Computed values

| Formula | System | Theory | Remark | Result |
|---|---|---|---|---|
| α-cristobalite SiO₂(101) slab with single (Q3) silanols at a coverage of 4.9 nm⁻² | C atom (in C4H10AlO4; bonded to 3 H and C; one of 2 alike) of the adsorbed product of the step O-AlMe(OiPr)* + O3 → O-Al(OiPr)(CH2-OOOH)* (earlier: AlMe2(OiPr) monomer binds at O-H and loses Me as CH4), adsorbed at an areal density of 0.61/nm² | r2SCAN+rVV10 | the product may have lower forms | bonded C–H distance 1.09 Å; carbon–carbon bond length 1.52 Å; Δz above the uppermost heavy atom of the adsorbate-free surface 1.5 Å |
| Ru(0001) slab with an ordered (2×2) overlayer of O adatoms in threefold hcp positions (¼ monolayer) | C atom (bonded to H, 2 C and Ru; one of 7 alike) of intact adsorbed Ru(EtCp)2, adsorbed at an areal density of 0.99/nm² | r2SCAN+rVV10 | - | bonded C–H distance 1.08 Å; carbon–carbon bond length 1.43 Å; bonded C–Ru distance 2.18 Å; Δz above the uppermost heavy atom of the adsorbate-free surface 3.9 Å |